monoclinic BiGa<sub>2</sub>AlSe<sub>6</sub> (C2/c, No. 15) by r²SCAN+rVV10 => root-mean-square displacement of bismuth atoms along a at 298 K 0.187 angstrom, root-mean-square displacement of bismuth atoms along b at 298 K 0.127 angstrom, rms thermal displacement of Bi atoms parallel to c at 298 K 0.123 angstrom, root-mean-square displacement of gallium atoms along a at 298 K 0.158 angstrom, root-mean-square displacement of gallium atoms along b at 298 K 0.125 angstrom, rms thermal displacement of Ga atoms parallel to c at 298 K 0.130 angstrom
rhombohedral Sr<sub>3</sub>SmRhO<sub>6</sub> (R-3c, No. 167) by DFT-r2SCAN => rms thermal displacement of Sr atoms parallel to c at 298 K 0.075 angstrom, root-mean-square displacement of strontium perpendicular to the c axis at 298 K 0.076 angstrom, rms thermal displacement of Sm atoms parallel to c at 298 K 0.057 angstrom, root-mean-square displacement of samarium perpendicular to the c axis at 298 K 0.067 angstrom, rms thermal displacement of Rh atoms parallel to c at 298 K 0.052 angstrom, root-mean-square displacement of rhodium perpendicular to the c axis at 298 K 0.058 angstrom
tetragonal CaPd<sub>2</sub>Si<sub>2</sub> (I4/mmm, No. 139) by DFT-r2SCAN => rms thermal displacement of Ca atoms parallel to c at 298 K 0.087 angstrom, root-mean-square displacement of calcium perpendicular to the c axis at 298 K 0.088 angstrom, rms thermal displacement of Pd atoms parallel to c at 298 K 0.082 angstrom, root-mean-square displacement of palladium perpendicular to the c axis at 298 K 0.082 angstrom, rms thermal displacement of Si atoms parallel to c at 298 K 0.080 angstrom, root-mean-square displacement of silicon perpendicular to the c axis at 298 K 0.081 angstrom
rhombohedral CaSn(H<sub>2</sub>PO<sub>2</sub>)<sub>6</sub> (R-3, No. 148) by r²SCAN+rVV10 => rms thermal displacement of Ca atoms parallel to c at 298 K 0.109 angstrom, root-mean-square displacement of calcium perpendicular to the c axis at 298 K 0.153 angstrom, rms thermal displacement of Sn atoms parallel to c at 298 K 0.099 angstrom, root-mean-square displacement of tin perpendicular to the c axis at 298 K 0.125 angstrom, rms thermal displacement of H atoms parallel to c at 298 K 0.228 angstrom, root-mean-square displacement of hydrogen perpendicular to the c axis at 298 K 0.226 angstrom
monoclinic GeP by r²SCAN+rVV10 => root-mean-square displacement of germanium atoms along a at 298 K 0.118 angstrom, root-mean-square displacement of germanium atoms along b at 298 K 0.085 angstrom, rms thermal displacement of Ge atoms parallel to c at 298 K 0.108 angstrom, root-mean-square displacement of phosphorus atoms along a at 298 K 0.118 angstrom, root-mean-square displacement of phosphorus atoms along b at 298 K 0.090 angstrom, rms thermal displacement of P atoms parallel to c at 298 K 0.110 angstrom
rhombohedral CoSnF<sub>6</sub> (R-3, No. 148) by r²SCAN+U => rms thermal displacement of Co atoms parallel to c at 298 K 0.091 angstrom, root-mean-square displacement of cobalt perpendicular to the c axis at 298 K 0.092 angstrom, rms thermal displacement of Sn atoms parallel to c at 298 K 0.082 angstrom, root-mean-square displacement of tin perpendicular to the c axis at 298 K 0.088 angstrom, rms thermal displacement of F atoms parallel to c at 298 K 0.124 angstrom, root-mean-square displacement of fluorine perpendicular to the c axis at 298 K 0.120 angstrom
monoclinic Sc<sub>4</sub>Te<sub>5</sub>Se (C2/m, No. 12) by r²SCAN+rVV10 => root-mean-square displacement of scandium atoms along a at 298 K 0.100 angstrom, root-mean-square displacement of scandium atoms along b at 298 K 0.098 angstrom, rms thermal displacement of Sc atoms parallel to c at 298 K 0.107 angstrom, root-mean-square displacement of tellurium atoms along a at 298 K 0.108 angstrom, root-mean-square displacement of tellurium atoms along b at 298 K 0.097 angstrom, rms thermal displacement of Te atoms parallel to c at 298 K 0.099 angstrom
Ba4TeSeI2 (P2/m) by r²SCAN+rVV10 => root-mean-square displacement of barium atoms along a at 298 K 0.123 angstrom, root-mean-square displacement of barium atoms along b at 298 K 0.120 angstrom, rms thermal displacement of Ba atoms parallel to c at 298 K 0.124 angstrom, root-mean-square displacement of tellurium atoms along a at 298 K 0.112 angstrom, root-mean-square displacement of tellurium atoms along b at 298 K 0.110 angstrom, rms thermal displacement of Te atoms parallel to c at 298 K 0.126 angstrom
orthorhombic C<sub>13</sub>H<sub>14</sub>Cl<sub>2</sub>CoN<sub>2</sub> (Imm2, No. 44) by r²SCAN+rVV10 => root-mean-square displacement of nitrogen atoms along a at 298 K 0.201 angstrom, root-mean-square displacement of nitrogen atoms along b at 298 K 0.132 angstrom, rms thermal displacement of N atoms parallel to c at 298 K 0.136 angstrom, root-mean-square displacement of hydrogen atoms along a at 298 K 0.214 angstrom, root-mean-square displacement of hydrogen atoms along b at 298 K 0.211 angstrom, rms thermal displacement of H atoms parallel to c at 298 K 0.245 angstrom
rhombohedral AgZnF<sub>6</sub> (R-3, No. 148) by DFT-r2SCAN => rms thermal displacement of Ag atoms parallel to c at 298 K 0.082 angstrom, root-mean-square displacement of silver perpendicular to the c axis at 298 K 0.090 angstrom, rms thermal displacement of Zn atoms parallel to c at 298 K 0.091 angstrom, root-mean-square displacement of zinc perpendicular to the c axis at 298 K 0.101 angstrom, rms thermal displacement of F atoms parallel to c at 298 K 0.128 angstrom, root-mean-square displacement of fluorine perpendicular to the c axis at 298 K 0.125 angstrom
tetragonal YbCu<sub>4</sub>Al<sub>8</sub> (I4/mmm, No. 139) by DFT-r2SCAN => rms thermal displacement of Yb atoms parallel to c at 298 K 0.074 angstrom, root-mean-square displacement of ytterbium perpendicular to the c axis at 298 K 0.070 angstrom, rms thermal displacement of Cu atoms parallel to c at 298 K 0.076 angstrom, root-mean-square displacement of copper perpendicular to the c axis at 298 K 0.086 angstrom, rms thermal displacement of Al atoms parallel to c at 298 K 0.084 angstrom, root-mean-square displacement of aluminum perpendicular to the c axis at 298 K 0.077 angstrom
tetragonal Li<sub>2</sub>BaBe<sub>4</sub>O<sub>6</sub> (P4/ncc, No. 130) by DFT-r2SCAN => rms thermal displacement of Li atoms parallel to c at 298 K 0.109 angstrom, root-mean-square displacement of lithium perpendicular to the c axis at 298 K 0.106 angstrom, rms thermal displacement of Ba atoms parallel to c at 298 K 0.081 angstrom, root-mean-square displacement of barium perpendicular to the c axis at 298 K 0.077 angstrom, rms thermal displacement of Be atoms parallel to c at 298 K 0.068 angstrom, root-mean-square displacement of beryllium perpendicular to the c axis at 298 K 0.072 angstrom
orthorhombic Pt<sub>2</sub>GaCrO<sub>8</sub> (Cmmm, No. 65) by DFT-r2SCAN => root-mean-square displacement of platinum atoms along a at 298 K 0.052 angstrom, root-mean-square displacement of platinum atoms along b at 298 K 0.045 angstrom, rms thermal displacement of Pt atoms parallel to c at 298 K 0.041 angstrom, root-mean-square displacement of gallium atoms along a at 298 K 0.072 angstrom, root-mean-square displacement of gallium atoms along b at 298 K 0.057 angstrom, rms thermal displacement of Ga atoms parallel to c at 298 K 0.055 angstrom
orthorhombic Nd<sub>2</sub>S<sub>3</sub> by DFT-r2SCAN => root-mean-square displacement of neodymium atoms along a at 298 K 0.085 angstrom, root-mean-square displacement of neodymium atoms along b at 298 K 0.074 angstrom, rms thermal displacement of Nd atoms parallel to c at 298 K 0.084 angstrom, root-mean-square displacement of sulfur atoms along a at 298 K 0.087 angstrom, root-mean-square displacement of sulfur atoms along b at 298 K 0.085 angstrom, rms thermal displacement of S atoms parallel to c at 298 K 0.086 angstrom
monoclinic YSc<sub>2</sub>In<sub>3</sub>Se<sub>6</sub> (C2/m, No. 12) by r²SCAN+rVV10 => root-mean-square displacement of yttrium atoms along a at 298 K 0.093 angstrom, root-mean-square displacement of yttrium atoms along b at 298 K 0.096 angstrom, rms thermal displacement of Y atoms parallel to c at 298 K 0.116 angstrom, root-mean-square displacement of scandium atoms along a at 298 K 0.096 angstrom, root-mean-square displacement of scandium atoms along b at 298 K 0.097 angstrom, rms thermal displacement of Sc atoms parallel to c at 298 K 0.112 angstrom
Ba2VO4 (P21/c) by r²SCAN+U => root-mean-square displacement of barium atoms along a at 298 K 0.104 angstrom, root-mean-square displacement of barium atoms along b at 298 K 0.087 angstrom, rms thermal displacement of Ba atoms parallel to c at 298 K 0.098 angstrom, root-mean-square displacement of vanadium atoms along a at 298 K 0.080 angstrom, root-mean-square displacement of vanadium atoms along b at 298 K 0.076 angstrom, rms thermal displacement of V atoms parallel to c at 298 K 0.082 angstrom
barylite-2O BaBe<sub>2</sub>Si<sub>2</sub>O<sub>7</sub> by DFT-r2SCAN => root-mean-square displacement of silicon atoms along a at 298 K 0.061 angstrom, root-mean-square displacement of silicon atoms along b at 298 K 0.060 angstrom, rms thermal displacement of Si atoms parallel to c at 298 K 0.062 angstrom, root-mean-square displacement of oxygen atoms along a at 298 K 0.081 angstrom, root-mean-square displacement of oxygen atoms along b at 298 K 0.078 angstrom, rms thermal displacement of O atoms parallel to c at 298 K 0.080 angstrom
monoclinic Ba<sub>2</sub>TaN<sub>3</sub> (C2/c, No. 15) by DFT-r2SCAN => root-mean-square displacement of nitrogen atoms along a at 298 K 0.116 angstrom, root-mean-square displacement of nitrogen atoms along b at 298 K 0.110 angstrom, rms thermal displacement of N atoms parallel to c at 298 K 0.102 angstrom
monoclinic AgMgZnF<sub>6</sub> (C2/c, No. 15) by DFT-r2SCAN => root-mean-square displacement of zinc atoms along a at 298 K 0.089 angstrom, root-mean-square displacement of zinc atoms along b at 298 K 0.089 angstrom, rms thermal displacement of Zn atoms parallel to c at 298 K 0.112 angstrom, root-mean-square displacement of fluorine atoms along a at 298 K 0.110 angstrom, root-mean-square displacement of fluorine atoms along b at 298 K 0.112 angstrom, rms thermal displacement of F atoms parallel to c at 298 K 0.121 angstrom
tetragonal AgCuCdSiTe<sub>4</sub> (I-4, No. 82) by r²SCAN+rVV10 => rms thermal displacement of Ag atoms parallel to c at 298 K 0.179 angstrom, root-mean-square displacement of silver perpendicular to the c axis at 298 K 0.161 angstrom, rms thermal displacement of Cu atoms parallel to c at 298 K 0.143 angstrom, root-mean-square displacement of copper perpendicular to the c axis at 298 K 0.145 angstrom, rms thermal displacement of Cd atoms parallel to c at 298 K 0.157 angstrom, root-mean-square displacement of cadmium perpendicular to the c axis at 298 K 0.143 angstrom
triclinic Cr(N<sub>2</sub>H<sub>5</sub>)<sub>2</sub>(SO<sub>4</sub>)<sub>2</sub> (P-1, No. 2) by r²SCAN+rVV10 => root-mean-square displacement of chromium atoms along a at 298 K 0.107 angstrom, root-mean-square displacement of chromium atoms along b at 298 K 0.107 angstrom, rms thermal displacement of Cr atoms parallel to c at 298 K 0.105 angstrom, root-mean-square displacement of nitrogen atoms along a at 298 K 0.111 angstrom, root-mean-square displacement of nitrogen atoms along b at 298 K 0.118 angstrom, rms thermal displacement of N atoms parallel to c at 298 K 0.116 angstrom
YAlCO (P63mc) by DFT-r2SCAN => rms thermal displacement of O atoms parallel to c at 298 K 0.059 angstrom, root-mean-square displacement of oxygen perpendicular to the c axis at 298 K 0.074 angstrom
monazite-type SrSeO<sub>4</sub> by DFT-r2SCAN => root-mean-square displacement of oxygen atoms along a at 298 K 0.117 angstrom, root-mean-square displacement of oxygen atoms along b at 298 K 0.125 angstrom, rms thermal displacement of O atoms parallel to c at 298 K 0.116 angstrom
monoclinic SrCu<sub>2</sub>(TeO<sub>3</sub>)<sub>2</sub>Cl<sub>2</sub> (P2<sub>1</sub>, No. 4) by DFT-r2SCAN => root-mean-square displacement of oxygen atoms along a at 298 K 0.104 angstrom, root-mean-square displacement of oxygen atoms along b at 298 K 0.116 angstrom, rms thermal displacement of O atoms parallel to c at 298 K 0.108 angstrom
monoclinic Cs<sub>2</sub>Ga<sub>2</sub>As<sub>2</sub>O (C2/m, No. 12) by r²SCAN+rVV10 => root-mean-square displacement of arsenic atoms along a at 298 K 0.093 angstrom, root-mean-square displacement of arsenic atoms along b at 298 K 0.098 angstrom, rms thermal displacement of As atoms parallel to c at 298 K 0.100 angstrom, root-mean-square displacement of oxygen atoms along a at 298 K 0.083 angstrom, root-mean-square displacement of oxygen atoms along b at 298 K 0.147 angstrom, rms thermal displacement of O atoms parallel to c at 298 K 0.153 angstrom
orthorhombic Cs<sub>2</sub>FeO<sub>4</sub> (Pnma, No. 62) by r²SCAN+U => root-mean-square displacement of oxygen atoms along a at 298 K 0.163 angstrom, root-mean-square displacement of oxygen atoms along b at 298 K 0.165 angstrom, rms thermal displacement of O atoms parallel to c at 298 K 0.166 angstrom
monoclinic BaBiGaO<sub>4</sub> (P2<sub>1</sub>/m, No. 11) by DFT-r2SCAN => root-mean-square displacement of barium atoms along a at 298 K 0.103 angstrom, root-mean-square displacement of barium atoms along b at 298 K 0.134 angstrom, rms thermal displacement of Ba atoms parallel to c at 298 K 0.098 angstrom, root-mean-square displacement of bismuth atoms along a at 298 K 0.114 angstrom, root-mean-square displacement of bismuth atoms along b at 298 K 0.127 angstrom, rms thermal displacement of Bi atoms parallel to c at 298 K 0.101 angstrom
orthorhombic La<sub>3</sub>PtO<sub>7</sub> (Cmcm, No. 63) by DFT-r2SCAN => root-mean-square displacement of lanthanum atoms along a at 298 K 0.072 angstrom, root-mean-square displacement of lanthanum atoms along b at 298 K 0.112 angstrom, rms thermal displacement of La atoms parallel to c at 298 K 0.074 angstrom, root-mean-square displacement of platinum atoms along a at 298 K 0.056 angstrom, root-mean-square displacement of platinum atoms along b at 298 K 0.063 angstrom, rms thermal displacement of Pt atoms parallel to c at 298 K 0.054 angstrom
rhombohedral SrLa<sub>3</sub>Mn<sub>3</sub>CrO<sub>12</sub> (R3, No. 146) by r²SCAN+U => rms thermal displacement of Sr atoms parallel to c at 298 K 0.084 angstrom, root-mean-square displacement of strontium perpendicular to the c axis at 298 K 0.077 angstrom, rms thermal displacement of La atoms parallel to c at 298 K 0.073 angstrom, root-mean-square displacement of lanthanum perpendicular to the c axis at 298 K 0.071 angstrom, rms thermal displacement of Mn atoms parallel to c at 298 K 0.055 angstrom, root-mean-square displacement of manganese perpendicular to the c axis at 298 K 0.055 angstrom
trigonal TiAt<sub>2</sub> (P-3m1, No. 164) by r²SCAN+rVV10 => rms thermal displacement of Ti atoms parallel to c at 298 K 0.137 angstrom, root-mean-square displacement of titanium perpendicular to the c axis at 298 K 0.137 angstrom, rms thermal displacement of At atoms parallel to c at 298 K 0.133 angstrom, root-mean-square displacement of astatine perpendicular to the c axis at 298 K 0.131 angstrom
triclinic BiNiO<sub>3</sub> by r²SCAN+U => root-mean-square displacement of bismuth atoms along a at 298 K 0.067 angstrom, root-mean-square displacement of bismuth atoms along b at 298 K 0.068 angstrom, rms thermal displacement of Bi atoms parallel to c at 298 K 0.073 angstrom, root-mean-square displacement of nickel atoms along a at 298 K 0.068 angstrom, root-mean-square displacement of nickel atoms along b at 298 K 0.074 angstrom, rms thermal displacement of Ni atoms parallel to c at 298 K 0.070 angstrom
triclinic Li<sub>2</sub>PaWO<sub>6</sub> (P-1, No. 2) by DFT-r2SCAN => root-mean-square displacement of tungsten atoms along a at 298 K 0.057 angstrom, root-mean-square displacement of tungsten atoms along b at 298 K 0.058 angstrom, rms thermal displacement of W atoms parallel to c at 298 K 0.063 angstrom, root-mean-square displacement of oxygen atoms along a at 298 K 0.087 angstrom, root-mean-square displacement of oxygen atoms along b at 298 K 0.088 angstrom, rms thermal displacement of O atoms parallel to c at 298 K 0.096 angstrom